First-principles data

Within HISS+SOC, monoclinic Ta2Re4W (#12) (remark: doubtful: it includes the strain energy of another functional's geometry) is found to have a ΔE_mix vs. C2/m Ta2W5 and C2/m Ta2Re5 of -59.52 meV/atom.